Calculated properties

copper [Fm-3m, No. 225], Al-W complex formed by replacing two Cu atoms with one Al and one W, 108-site cell, d_pair = 4.42 Å, site-to-site distance 4.37 Å, 2 host neighbors in common
functional: DFT (r2SCAN)
shortest W-Cu distance: 2.56 Å
displacement of W off the lattice site: 0.02 Å